Q: What does PBEsol give for a neutral Si vacancy (site 2 of 3) in NbTi3Si3Ge (space group Pm) (32-atom cell, from the pure elements)?
A: The formation energy is 2.4 eV.

Q: What does r2SCAN+rVV10 give for Pb3TeO4I2 (space group Amm2)?
A: The formation energy is -1.3 eV per atom.

Experiment gives Fe (Im-3m) an ordered moment of 2.22 μB (bcc, for Fe, polarised neutron diffraction) and a magnetic anisotropy constant of 0.048 MJ/m³ (bcc, 300 K).
Task: estimate the LDA result for bcc Fe (space group Im-3m).
Answer: density of states within about 0.2 eV of the Fermi level 0.989 states/eV per atom, mean Fermi velocity 4.281 10⁵ m/s, spin polarisation near the Fermi level 35.66 %, largest spin moment on one atom 2.013 μB, magnetocrystalline anisotropy (positive for an easy axis) 0.000 meV/atom and magnetocrystalline anisotropy per volume (positive for an easy axis) 0.000 MJ/m³

Task: estimate the optPBE-vdW result for a neutral O interstitial defect in V (space group Pm-3n) (32-atom cell).
Answer: density of states within about 0.4 eV of the Fermi level 1.257 states/eV per atom

Task: estimate the PBEsol result for TiFe3C (space group Pm-3m).
Answer: density of states within about 0.4 eV of the Fermi level 0.650 states/eV per atom

Task: estimate the MACE-MPA-0 (machine-learned potential) result for the (010) surface of Ba2SiO4 (space group P21/m) (5.7 Å film).
Answer: surface energy 0.5 J/m²

Task: estimate the HSE06 result for the (11-20) face of YScAu2Ga2 (space group P-3m1) (6.6 Å film) (remark: doubtful: it includes the strain energy of another functional's geometry).
Answer: surface energy 1.6 J/m²

Task: estimate the vdW-DF3-opt2 result for a neutral Nb-site vacancy (site 6 of 6) in ordered NbAs0.25P0.75 (space group Pmm2) (32-atom cell, from the pure elements) (remark: doubtful: it includes the strain energy of another functional's geometry).
Answer: formation energy 4.5 eV

Q: What does HISS give for the (10-11) face of TiAg2 (space group P6/mmm) (4.5 Å film)?
A: The work function is 4.1 eV.

Q: What does r2SCAN+SOC give for V substituting for W in TaW2Mo5 (space group I4/mmm) (1 in 8)?
A: The density of states within about 0.4 eV of the Fermi level is 0.451 states/eV per atom.

Task: estimate the mBJ result for CsRbNiCl5 (space group Imm2).
Answer: net magnetic moment 0.1 μB per atom

Q: What does r2SCAN give for the (11-20) surface of Al5PAsSb3 (space group R3m) (8.4 Å film)?
A: The surface energy is 0.6 J/m².

Q: What does SevenNet-0 (machine-learned potential) give for the (001) face of Au5Cu4 (space group I4/mmm) (5.5 Å film)?
A: The surface energy is 1.2 J/m².

Q: What does LDA give for a freestanding sheet of Hf2ZrV2Se10 (space group C2/m) (2 layers)?
A: The density of states within about 0.2 eV of the Fermi level is 0.577 states/eV per atom and the largest spin moment on one atom is 1.312 μB.

Q: What does r2SCAN give for RbK2I3 (space group Immm)?
A: The hole mass (harmonic mean over directions) is 1.150 m_e.

Task: estimate the vdW-DF-C09 result for the (001) face of ZnVO3 (space group P-1) (15.0 Å film).
Answer: electron affinity 4.2 eV